| Compound | Symmetry | Case | Theory | Magnetic moment [μB per atom] |
|---|---|---|---|---|
| Sr2HfRuO6 | C2/m | - | vdW-DF-cx | 0.20 |
| MnFePd3Co3 | P2/m | - | GGA-PBEsol | 1.53 |
| MnTiO4 | Cmmm | +0.8% biaxial strain in the (100) plane | LDA | 0.00 |
| MnFeCoNi5 | Pmm2 | +1% biaxial strain in the (001) plane, other dimensions held | GGA-PBEsol | 1.32 |
| WTi2VO8 | C222 | +3.6% uniaxial strain along [010], other dimensions held | GGA-PBE | 0.23 |
| Fe13Mn3 | P4/mmm | +1.5% biaxial strain in the (001) plane | LDA (VWN) | 1.86 |
| CoNi2 | P-3m1 | - | r2SCAN+rVV10 | 1.07 |
| LiSrTiH6 | F-43m | -1% uniaxial strain along [111] | GGA-PBEsol | 0.11 |
| VRu2O6 | C2/c | - | r²SCAN | 0.16 |
| FeCo3Si4 | R3 | - | GGA-PBEsol | 0.11 |
| BaFe2P2O8 | P-1 | +1.6% uniaxial strain along [010] | r²SCAN | 0.62 |
| rutile VO2 | - | spins ferromagnetic | WC | 0.33 |